{"formula": "gaseous SnMe3(acac)⁺", "case": "doublet, cation of: (acetylacetonato)trimethyltin", "xc": "ωB97X-D3(BJ)", "zero-point energy EZP [eV]": 5.992}